DFT results

When Pmmn Ag3Sn(001) on P-4m2 CdZnTe2(001) [zincblende (100)] is calculated with r²SCAN+rVV10 with HSE06 band edges (remark: this method failed a lab check: a barrier's change between two metals on one substrate), the electron Schottky barrier is 0.86 eV and the hole Schottky barrier is 0.67 eV.

We ran r²SCAN+rVV10 on Fm-3m Rh(111) on Fm-3m K2PtCl6(111) (remark: this method failed a lab check: work of separation) and found that its work of separation is 0.89 J/m^2.

We ran r²SCAN with HSE06 band edges on crystalline Ta3ScN4 on amorphous Al2O3 (remark: a learned potential made the glass; doubtful) and found that its hole Schottky barrier is 4.02 eV.

When SnP3 on Si(110) is calculated with r²SCAN with HSE06 band edges (remark: this method failed its lab check), the electron Schottky barrier is 0.23 eV and the hole Schottky barrier is 0.88 eV.

We ran HSE06+SOC on the AlAs0.5625P0.4375/In0.375Ga0.625P heterojunction (substrate: AlAs0.5625P0.4375(001)) and found that its CBO (In0.375Ga0.625P relative to AlAs0.5625P0.4375) is 0.341 eV, its VBO (AlAs0.5625P0.4375 relative to In0.375Ga0.625P) is -0.302 eV, its computed energy gap of AlAs0.5625P0.4375 is 2.038 eV and its computed energy gap of In0.375Ga0.625P is 2.077 eV.

We ran r²SCAN with HSE06 band edges on an InBi/AlGaAs2 (001) Schottky junction (remark: this method failed its lab check) and found that its electron Schottky barrier is 1.20 eV and its hole Schottky barrier is 0.53 eV.

When AlP (110) (F-43m) covered by GeO2 (10-10) (P3_121) is calculated with r²SCAN+rVV10 with HSE06 band edges, the VBO (GeO2 relative to AlP) is -2.51 eV and the CBO (GeO2 relative to AlP) is 0.65 eV.

We ran HSE06+SOC on the In0.625Ga0.375As/In0.6875Ga0.3125As0.75Sb0.25 heterojunction (substrate: GaSb(001)) and found that its CBO (In0.6875Ga0.3125As0.75Sb0.25 relative to In0.625Ga0.375As) is 0.054 eV, its VBO (In0.625Ga0.375As relative to In0.6875Ga0.3125As0.75Sb0.25) is -0.123 eV, its computed energy gap of In0.625Ga0.375As is 0.168 eV and its computed energy gap of In0.6875Ga0.3125As0.75Sb0.25 is 0.098 eV.

When a Lu3Si5/diamond (111) Schottky junction is calculated with r²SCAN with HSE06 band edges (remark: this method failed its lab check), the electron Schottky barrier is 4.19 eV and the hole Schottky barrier is 1.11 eV.

When a VRh3/AlGaAs2 (001) Schottky junction is calculated with r²SCAN with HSE06 band edges (remark: this method failed its lab check), the electron Schottky barrier is 0.90 eV and the hole Schottky barrier is 0.84 eV.

We ran r²SCAN+rVV10 on a HfZrO4 (001) (P2_1) [ferroelectric hafnia (100)]/Sb2Te3 (0001) (R-3m) junction and found that its work of separation is 0.33 J/m^2, its minimum atom–atom distance between film and substrate is 3.16 angstrom and its interface dipole is 0.21 eV.

When Pm-3m HfIr3(111) on P63/mmc Sc2O2S(0001) is calculated with r²SCAN+rVV10 (remark: this method failed a lab check: work of separation), the work of separation is 1.34 J/m^2.